According to PBEsol on HSE06 geometries, a N atom occupying an O lattice site paired with a missing Mg atom in rock-salt MgO (charge +1, spin 1, about Cs symmetry, nucleus: Mg with 5 O at 1.94 to 2.16 Å and 1 N at 2.17 Å, 2.17 Å from the atom with the most spin) has a quadrupole coupling eQVzz/h of ²⁵Mg of 3.34 MHz and a net spin on the atom (in its Voronoi cell) of 0.030 electrons.